Computed values

crystal; space group; case; method; remark; result
polar orthorhombic (Pca21) Hf0.5Zr0.5O2 with Sr on 3.12% of the cation sites and compensating vacancies on 1.56% of the O sites; -; clamped to the polar phase's (111) plane at -3% biaxial strain, in its own lowest orientation, one quasi-random Zr16Hf15SrO63 cell; r2SCAN+rVV10; not checked against measurements; "short lattice constant of the pseudocubic cell 5.007 Å; intermediate pseudo-cubic cell parameter 5.025 Å; longest edge of the pseudocubic cell 5.194 Å"
otherwise H-covered Si(001)-2×1; -; band of the bend of GeH bonded to Ge and two Si (2 modes per cell) at the reacting site after the step SiH4(g) → SiH3* + H* (at the two atoms of one dimer (bare Ge and bare Ge)), 2.4 nm² cell; r2SCAN+rVV10; "not checked against measurements; the product may have lower forms"; IR intensity per cell with the field normal to the surface 0.5 km/mol
Ruddlesden-Popper phase Sr4Ti3O10 with 1 K-for-Sr and 1 Ta-for-Ti substitutions per 2 formula units; -; lowest-energy configuration located, stress-free cell, space-group symmetry C2, ideal RP axes chosen with a ≤ b; LDA; "not checked against measurements; includes local shifts around the defects"; "avg. Ti polar shift ∥ a 0.000 Å; b component of the average Ti polar displacement 0.000 Å; mean Ti polar displacement along the c axis 0.063 Å; ionic polarization calculated from formal charges 7.2 μC/cm²"
a-InGaZnO4 with OH coverage of 6.9 nm⁻²; -; "C atom (in C6H16HfN2; bonded to 3 H and C; 0.6 Å below the adsorbate-free surface's top heavy atom) of the adsorbed product of the step O-H* + O-Hf(NEtMe)3* → (O)2Hf(NEtMe)2* + HNEtMe (earlier: Hf(NEtMe)4 binds at O-H and loses NEtMe as HNEtMe), θ = 0.86 nm⁻²"; r2SCAN ΔSCF on r2SCAN+rVV10 geometries; "its lab check passed, but had no case like this; one small patch, and a learned potential made the glass; the surface is metastable, as it has a lower form; the product may have lower forms"; C 1s core ionization energy (relative to the vacuum level of the surface with no adsorbate, calibrated using one experimental peak) 289.58 eV
gaseous CoF2Cl; -; name: chlorodifluorocobalt; G0W0@ωB97X-D3(BJ)//ωB97X-D3(BJ); not checked against measurements; "EB of occupied level 13 (numbered from the HOMO, degenerate levels grouped) 15.7 eV; EB of occupied level 14 (numbered from the HOMO, degenerate levels grouped) 16.1 eV; EB of occupied level 15 (numbered from the HOMO, degenerate levels grouped) 16.6 eV; EB of occupied level 16 (numbered from the HOMO, degenerate levels grouped) 17.6 eV; EB of occupied level 17 (numbered from the HOMO, degenerate levels grouped) 17.8 eV; EB of occupied level 18 (numbered from the HOMO, degenerate levels grouped) 18.3 eV"
O3/GaAs(100)-(2×2), As dimers with one H apiece; -; undissociated, 0.78 molecules/nm²; HSE06-D3//r2SCAN+rVV10; "not checked against measurements; at best metastable, as a reacted form is lower in r2SCAN+rVV10; a bond of the surface opens"; E_ads (negative for stable adsorption) -2.21 eV
chd adsorbed on Rh(111) precovered with 1.9 (Cp) per nm²; -; 1.57 nm² cell, chd: 1,3-cyclohexadiene; rev-vdW-DF2; -; "net QTAIM charge on the adsorbate -0.24 e; work function change upon adsorption, ΔΦ -0.21 eV; upper end of the adsorbate's harmonic vibrational spectrum 3006 1/cm"
wurtzite ZnO; P63mc; copper–magnesium defect pair (Cu_{Zn}–Mg_{Zn}), charge +1, spin 1, about C1 symmetry, nucleus: O with 1 Cu at 1.89 Å, 1 Mg at 1.97 Å and 2 Zn at 2.03 to 2.04 Å, 1.89 Å from the atom with the most spin; r2SCAN on HSE06 geometries; in a test radical the isotropic part was over 25% off the all-electron value; "¹⁷O A_iso -13.9 MHz; ¹⁷O anisotropic hfi parameter (A∥ − a)/2 -8.49 MHz"